Calculated properties

## amorphous 41.7La2O3–33.3HfO2–13.3Y2O3–11.7Ta2O5 (mol%)
r²SCAN with HSE06's shift results
remark: a learned potential made the glass
calculated Tauc gap: 5.17 eV
n(633 nm): 2.056

## amorphous 63Al2O3–29Y2O3–8P2O5 (mol%)
r²SCAN+rVV10 results
remark: a learned potential made the glass
mass per unit volume: 3.739 g/cm^3
Young's modulus E: 120 GPa
average cation coordination: 4.96
average nearest-neighbor bond length: 1.972 Å
energy of formation: -3.36 eV atom⁻¹